We ran DFT (r2SCAN) on La2NHTe (space group I-4m2) (at 300 K) and found that its phonon frequency below which 50% of the heat is carried is 61 1/cm and its phonon frequency below which 90% of the heat is carried is 119 1/cm.

We ran r2SCAN+U on orthorhombic NdCoO₃ (space group Pnma, orthorhombic) (evaluated at temperature T = 300 K) and found that its phonon frequency below which 50% of the heat is carried is 61 1/cm and its phonon frequency below which 90% of the heat is carried is 276 1/cm.

When ZnBe₃Te₄ (space group P-43m, cubic) (evaluated at temperature T = 300 K) is calculated with DFT (r2SCAN), the phonon frequency below which 50% of the heat is carried is 52 1/cm and the phonon frequency below which 90% of the heat is carried is 108 1/cm.

We ran r2SCAN+rVV10 on Cs₂LiVS₄ (space group Fddd, orthorhombic) (evaluated at temperature T = 300 K) and found that its phonon frequency below which 50% of the heat is carried is 34 1/cm and its phonon frequency below which 90% of the heat is carried is 210 1/cm.

We ran DFT (r2SCAN) on CdBeS₂ (space group I-42d, tetragonal) (evaluated at temperature T = 300 K) and found that its phonon frequency below which 50% of the heat is carried is 38 1/cm and its phonon frequency below which 90% of the heat is carried is 89 1/cm.

When Bi2Ge3Te6 (space group R3m) (at 300 K) is calculated with r2SCAN+rVV10, the phonon frequency below which 50% of the heat is carried is 42 1/cm and the phonon frequency below which 90% of the heat is carried is 103 1/cm.

When CuCoCrO4 (space group P4122) (at 300 K) is calculated with r2SCAN+U, the phonon frequency below which 50% of the heat is carried is 58 1/cm and the phonon frequency below which 90% of the heat is carried is 277 1/cm.

We ran r2SCAN+rVV10 on Ga₂S₃ (space group Cmc2₁, orthorhombic) (evaluated at temperature T = 600 K) and found that its phonon frequency below which 50% of the heat is carried is 41 1/cm and its phonon frequency below which 90% of the heat is carried is 129 1/cm.

When In₂TiO₅ (space group Pnma, orthorhombic) (evaluated at temperature T = 300 K) is calculated with DFT (r2SCAN), the phonon frequency below which 50% of the heat is carried is 60 1/cm and the phonon frequency below which 90% of the heat is carried is 196 1/cm.

We ran DFT (r2SCAN) on LiSr2CoN2 (space group P42/mnm) (at 600 K) and found that its phonon frequency below which 50% of the heat is carried is 70 1/cm and its phonon frequency below which 90% of the heat is carried is 139 1/cm.

When Lu₂WO₆ (space group P2/c, monoclinic) (evaluated at temperature T = 300 K) is calculated with DFT (r2SCAN), the phonon frequency below which 50% of the heat is carried is 51 1/cm and the phonon frequency below which 90% of the heat is carried is 129 1/cm.

We ran DFT (r2SCAN) on BaLa₂PdO₅ (space group P4/mbm, tetragonal) (evaluated at temperature T = 600 K) and found that its phonon frequency below which 50% of the heat is carried is 68 1/cm and its phonon frequency below which 90% of the heat is carried is 358 1/cm.

When BaRuSbO₆ (space group P312, trigonal) (evaluated at temperature T = 300 K) is calculated with DFT (r2SCAN), the phonon frequency below which 50% of the heat is carried is 66 1/cm and the phonon frequency below which 90% of the heat is carried is 256 1/cm.

When KLiTe (space group P4/nmm) (at 300 K) is calculated with r2SCAN+rVV10, the phonon frequency below which 50% of the heat is carried is 49 1/cm and the phonon frequency below which 90% of the heat is carried is 89 1/cm.

We ran DFT (r2SCAN) on CaMnOS (space group Cmc2₁, orthorhombic) (evaluated at temperature T = 300 K) and found that its phonon frequency below which 50% of the heat is carried is 61 1/cm and its phonon frequency below which 90% of the heat is carried is 179 1/cm.

When ilmenite-type NiMnO₃ (space group R-3, rhombohedral) (evaluated at temperature T = 600 K) is calculated with r2SCAN+U, the phonon frequency below which 50% of the heat is carried is 95 1/cm and the phonon frequency below which 90% of the heat is carried is 217 1/cm.